r²SCAN+rVV10 run on monoclinic Br5CaCdK [C2/c] finished: field gradient Vzz (K) = 1.78 ×10²¹ V/m², field gradient's asymmetry (K) = 0.16, quadrupole coupling size (K) = 2.60 MHz, highest NQR line (K) = 1.30 MHz, field gradient Vzz (Ca) = -2.13 ×10²¹ V/m², field gradient's asymmetry (Ca) = 0.23
DFT-r2SCAN run on tetragonal NiRhSnTi [I-4m2] finished: field gradient Vzz (Ti) = 1.05 ×10²¹ V/m², field gradient's asymmetry (Ti) = 0.00, quadrupole coupling size (Ti) = 6.25 MHz, highest NQR line (Ti) = 1.34 MHz, field gradient Vzz (Ni) = -4.22 ×10²¹ V/m², field gradient's asymmetry (Ni) = 0.00